With r²SCAN+rVV10, we obtain for the band of the antisymmetric Ga-N stretch of NH bonded to three Ga (mixed with the skeletal bend at NH bonded to three Ga; one mode per cell) at the reacting site before the step H* + H* → H2(g) (at two bonded surface atoms (Ga-H and N-H)) on otherwise clean GaN(10-10) (1.3 nm² cell) (remark: less sure, as it couples to atoms that were held) a share of the named motion in the band of 53 %. Calculations on an added O atom (bonded to 2 Hf at 2.04 to 2.09 Å and 1 Ti at 2.41 Å; 2.1 Å into the monoclinic HfO2(001) from the electrode's outer plane) at interstitial O (2.1 Å into the monoclinic HfO2(001) from the electrode's outer plane) in a stack of Ti3AlC(001)/m-HfO2(001)/Ti3AlC(001) MIM structure with r²SCAN ΔSCF (remark: atoms' shifts narrowly missed their lab check; one small model of the interface; includes a wider rearrangement of the stack; the stack's own moments are left out; the oxide's binding energies are probably too high) yield a core-level O 1s binding energy (from the Fermi level, calibrated to one measured line) of 530.48 eV. Calculations on ligand loss from Ru(acac)(CH3C(O)CHC(CH2)O)* to give Ru(acac)* and CH3C(O)CHC(CH2)O* on Ru(10-15) (acac: acetylacetonate) with harmonic transition-state theory on r²SCAN+rVV10//rev-vdW-DF2 (remark: the same calculation in rev-vdW-DF2 missed its lab check on barriers) yield a log10 of the forward rate constant in s⁻¹ (200 °C) of 2.6, a log10 of the forward rate constant in s⁻¹ (300 °C) of 4.5, a log10 of the forward rate constant in s⁻¹ (400 °C) of 5.9 and a log10 of the backward rate constant in s⁻¹ (300 °C, per site at unit coverages) of 2.5. With rev-vdW-DF2, we obtain for H2O adsorbed on the Al/Ni termination of NiAl(110) (remark: this method missed its lab check on binding energies) a harmonic free energy of adsorption at 10 Pa (200 °C) of 0.53 eV, a harmonic free energy of adsorption at 10 Pa (300 °C) of 0.74 eV and a harmonic free energy of adsorption at 10 Pa (400 °C) of 0.95 eV. Calculations on ring cleavage of surface-bound cyclo[C(O)CCHCHCHCCH2CH2] to give the open-chain species CCHCHCHCCH2CH2CO* on Rh(211) with r²SCAN+rVV10//rev-vdW-DF2 (remark: the same calculation in rev-vdW-DF2 missed its lab check; the slab's lower magnetic state isn't used) yield an activation barrier from the adsorbed reactant of 0.92 eV. With ωB97X-D3(BJ), we obtain for gaseous TiClBr⁺ (doublet, cation of: bromochlorotitanium) a Hirshfeld charge on the Ti atom of 0.93 e, a Hirshfeld charge on the Cl atom of 0.00 e, a Hirshfeld charge on the Br atom of 0.06 e, a Hirshfeld spin population on the Ti atom of 1.03, a Hirshfeld spin population on the Cl atom of -0.01 and a Hirshfeld spin population on the Br atom of -0.02. With a collision-limit estimate on r²SCAN-D4//PBE0-D3(BJ), we obtain for the gas-phase reaction Co(SiH3)(CO)4 → Co(CO)4 + SiH3 (remark: not checked against measurements) a log10 of an upper bound on the high-pressure rate constant in s⁻¹ (200 °C) of -7.5, a log10 of an upper bound on the high-pressure rate constant in s⁻¹ (300 °C) of -2.8 and a log10 of an upper bound on the high-pressure rate constant in s⁻¹ (400 °C) of 0.4. With r²SCAN + transition-state theory with a kT/h prefactor, we obtain for an O vacancy near the interface of amorphous SiO2 on amorphous InGaZnO4 (3.1 Å into the amorphous InGaZnO4 from interface 2, total charge +2, reaction: H in the O vacancy + H on a nearby anion → the vacancy + H2) (remark: one path at one site in one model; the H2 is bound to the site; the reactants have a lower arrangement; not checked against measurements) a log10 of the zero-point-corrected forward rate per second (at 125 °C) of 1.9 and a log10 of the zero-point-corrected forward rate per second (at 400 °C) of 6.6. With PBE0-D3(BJ)//ωB97X-D3(BJ), we obtain for the gas-phase dissociative ionization e⁻ + MgMeCl → MgMe + Cl⁺ + 2 e⁻ (remark: not checked against measurements) a thermochemical threshold energy at 0 K of 17.73 eV. With rev-vdW-DF2, we obtain for Se_ad on free-standing ML GaSe (remark: the same atoms are lower as another defect; not checked against measurements) a binding energy of the free neutral atom to the sheet (positive if bound) of 1.30 eV. With transition-state theory on ωB97M-V//r²SCAN+rVV10, we obtain for tricarbonyl(2,3-dimethylbutadiene)ruthenium adsorbed on methyl-terminated amorphous SiO2 with residual OH (2.8 Si-CH3 and 1.4 OH per nm²), a model of SiOCH (1.45 nm² cell, gas at 10 Pa) (remark: not checked against measurements; one patch of a glass that a learned potential made; the slab may have a lower form) a log10 of the equilibrium fractional coverage by the intact molecule, ignoring reactions (250 °C) of -8.6. Calculations on gaseous SbO2Cl⁻ (doublet, anion of: chlorodioxoantimony) with ωB97X-D3(BJ) yield a Hirshfeld charge on the Sb atom of 0.38 e, a Hirshfeld charge on each O atom of -0.52 e, a Hirshfeld charge on the Cl atom of -0.35 e, a Hirshfeld spin population on the Sb atom of 0.31, a Hirshfeld spin population on each O atom of 0.31 and a Hirshfeld spin population on the Cl atom of 0.07. Calculations on a pair of neutral Al and Ga atoms in vacuum (lowest electronic state found, classical scattering by the repulsive part of the potential, by centre-of-mass energy) with scalar-relativistic PBE0 (remark: not checked against measurements) yield a momentum-transfer cross section (at 100 eV) of 3.03 Å², a momentum-transfer cross section (at 300 eV) of 1.78 Å², a momentum-transfer cross section (at 1000 eV) of 0.882 Å² and a momentum-transfer cross section (at 3000 eV) of 0.406 Å². Calculations on 3C-SiC (space group F-43m) with 0.926% of the Si atoms replaced by Te (4.5×10²⁰ cm⁻³) (periodic array of neutral dopants, at the undoped r2SCAN lattice, no spin-orbit coupling) with r2SCAN (remark: the same calculation in HSE06 missed its lab check) yield a computed change in the band gap on doping (between the host-like band edges) of -0.064 eV. With HSE06, we obtain for tetragonal CaCu2Si2 (space group I4/mmm, #139) (remark: not checked against measurements) a product ρλ of resistivity and mean free path (constant mean free path, along a) of 14.1 ×10⁻¹⁶ Ω m², a product ρλ of resistivity and mean free path (constant mean free path, along c) of 10.0 ×10⁻¹⁶ Ω m² and a product ρλ of resistivity and mean free path (constant mean free path, averaged over directions) of 12.4 ×10⁻¹⁶ Ω m². With transition-state theory on r²SCAN-D4//PBE0-D3(BJ), we obtain for the gas-phase reaction Ru(EtCp)2 + H2O → Ru(EtCp)(OH) + EtCpH (remark: not checked against measurements; the saddle lies below the separated products; the barrier from the reactants' complex may be much higher) a log10 of the rate per molecule in s⁻¹ under 100 Pa of the co-reactant (200 °C) of -17.5, a log10 of the rate per molecule in s⁻¹ under 100 Pa of the co-reactant (300 °C) of -12.7 and a log10 of the rate per molecule in s⁻¹ under 100 Pa of the co-reactant (400 °C) of -10.2.